gas-phase abstraction pathway from Ga(CH₃)₃ + F to Ga(CH₂)(CH₃)₂ + HF by ωB97X-D3(BJ) => C–H interatomic distance for the bond that reacts in the first reactant 1.10 Å, first-reactant Mayer bond order for the C–H bond that undergoes reaction 0.95, Hirshfeld charge q_Ga in reactant 1 0.52 e, Hirshfeld partial charge on C at the reaction center of the first reactant -0.29 e